Simulation summary

Fe8Ga in No. 139; OFR2; largest site-resolved magnetic moment: 2.36 Bohr magnetons; Js: 2.03 T; absolute value of the spin polarization at EF: 9 %; ferromagnetic stabilization energy relative to the lowest competing magnetic order: 74 meV per magnetic atom
Sr2Co(BO3)2 in No. 12; r²SCAN+U; largest site-resolved magnetic moment: 2.63 Bohr magnetons; Js: 0.00 T; ferromagnetic stabilization energy relative to the lowest competing magnetic order: -6 meV per magnetic atom
SrCr2O6 in No. 12; r²SCAN+U (remark: the magnetic order is undecided); largest site-resolved magnetic moment: 1.02 Bohr magnetons; Js: 0.20 T; ferromagnetic stabilization energy relative to the lowest competing magnetic order: 1 meV per magnetic atom
Sr3TiVO7 in No. 107; r²SCAN+U (remark: the magnetic order is undecided); largest site-resolved magnetic moment: 0.76 Bohr magnetons; Js: 0.00 T
Zr4NiGa in No. 124; r2SCAN meta-GGA (remark: the magnetic order is undecided); largest site-resolved magnetic moment: 0.06 Bohr magnetons; Js: 0.05 T; absolute value of the spin polarization at EF: 16 %; ferromagnetic stabilization energy relative to the lowest competing magnetic order: 1 meV per magnetic atom
NbCrSi in No. 189; r2SCAN meta-GGA; largest site-resolved magnetic moment: 2.37 Bohr magnetons; Js: 0.58 T; absolute value of the spin polarization at EF: 30 %; ferromagnetic stabilization energy relative to the lowest competing magnetic order: 57 meV per magnetic atom
ScRu4Ga3 in Im-3m; r2SCAN meta-GGA (remark: the magnetic order is undecided); largest site-resolved magnetic moment: 0.23 Bohr magnetons; Js: 0.09 T; absolute value of the spin polarization at EF: 18 %; ferromagnetic stabilization energy relative to the lowest competing magnetic order: 2 meV per magnetic atom
NaCeMo2O8 in No. 82; r²SCAN+U (remark: the magnetic order is undecided); largest site-resolved magnetic moment: 0.95 Bohr magnetons; Js: 0.07 T; ferromagnetic stabilization energy relative to the lowest competing magnetic order: 0.0 meV per magnetic atom
MnVO4 in C2/c; r²SCAN+U; largest site-resolved magnetic moment: 3.33 Bohr magnetons; Js: 0.00 T; ferromagnetic stabilization energy relative to the lowest competing magnetic order: -2 meV per magnetic atom
Mn3Nb6O11 in No. 164; r2SCAN meta-GGA; largest site-resolved magnetic moment: 4.14 Bohr magnetons; Js: 0.00 T; ferromagnetic stabilization energy relative to the lowest competing magnetic order: -48 meV per magnetic atom
U3O7F in No. 38; r²SCAN+U; largest site-resolved magnetic moment: 0.89 Bohr magnetons; Js: 0.00 T; ferromagnetic stabilization energy relative to the lowest competing magnetic order: -12 meV per magnetic atom
alpha-FeSO4 in No. 63; r²SCAN+U; largest site-resolved magnetic moment: 3.46 Bohr magnetons; Js: 0.00 T; ferromagnetic stabilization energy relative to the lowest competing magnetic order: -6 meV per magnetic atom; vs measured: ordered moment 4.1 μB (orthorhombic, for Fe, 4.2 K)